With optB86b-vdW, we obtain for 2L α-In$_{2}$Se$_{3}$ (AbBcA/BaCcB, tetrahedral sides outward) (at +4% biaxial strain, sites lettered from the bottom, anions in capitals) (remark: not checked against measurements; rough, as the gap is nearly or fully closed; sensitive to the choice of valence shells) an interlayer spacing between the facing atomic planes of 2.803 Å.
Calculations on an antiparallel bilayer of H-MoTe2 in AbA BaB stacking (sites lettered from the bottom, anions in capitals) with optB86b-vdW (remark: not checked against measurements; sensitive to the choice of valence shells) yield an interlayer spacing between the facing atomic planes of 3.405 Å.
Calculations on an antiparallel WSe$_{2}$/MoSe$_{2}$ van der Waals bilayer with stacking sequence AbA/BaB (bottom layer first) (sites lettered from the bottom, anions in capitals, strained to a common lattice) with rev-vdW-DF2 (remark: not checked against measurements; sensitive to the choice of valence shells) yield an interlayer spacing between the facing atomic planes of 3.170 Å.
With r2SCAN+rVV10, we obtain for a bilayer of α-In2Se3-type Ga2Se3 (fourfold side down) on α-In2Se3-type Ga2Se3 (fourfold side up) in AcBbA BaAcB stacking (sites lettered from the bottom, anions in capitals) (remark: not checked against measurements) an interlayer spacing between the facing atomic planes of 3.315 Å and an interlayer breathing mode of rigid layers of 22.9 cm-1.
Calculations on an antiparallel bilayer of MgCl2 on H-MoTe2 in AbA BaC stacking (sites lettered from the bottom, anions in capitals, strained to a common lattice) with LDA (remark: not checked against measurements) yield an interlayer spacing between the facing atomic planes of 3.312 Å, an electrostatic potential step (vacuum above minus below) of 173.4 mV, an interlayer shear mode of rigid layers of 17.5 cm-1 and an interlayer breathing mode of rigid layers of 34.0 cm-1.
Calculations on a bilayer of α-In2Se3-type Ga2S3 (fourfold side down) on α-In2Se3-type Ga2S3 (fourfold side up) in AcBbA BaAcB stacking (sites lettered from the bottom, anions in capitals) with rev-vdW-DF2 (remark: not checked against measurements; sensitive to the choice of valence shells) yield an interlayer spacing between the facing atomic planes of 3.175 Å.
Calculations on a bilayer of GaSe-type Ga2SSe (Se-Ga-Ga-S from the bottom) on H-MoTe2 in AbA BccB stacking (sites lettered from the bottom, anions in capitals, strained to a common lattice) with LDA (remark: not checked against measurements) yield an interlayer spacing between the facing atomic planes of 3.208 Å, an electrostatic potential step (vacuum above minus below) of -208.3 mV, an interlayer shear mode of rigid layers of 17.0 cm-1 and an interlayer breathing mode of rigid layers of 26.6 cm-1.
Calculations on antiparallel bilayer HfSe$_{2}$ with AbC AcB stacking (at -2% biaxial strain, sites lettered from the bottom, anions in capitals) with r2SCAN+rVV10 (remark: not checked against measurements) yield an interlayer spacing between the facing atomic planes of 3.203 Å, an electrostatic potential step (vacuum above minus below) of 71.1 mV, an interlayer shear mode of rigid layers of 11.4 cm-1, an interlayer breathing mode of rigid layers of 26.2 cm-1, a mean electrostatic potential at the upper layer's atoms minus the lower's of 60.3 mV and an electron transfer from the lower layer to the upper of -1.66 ×10¹² cm⁻².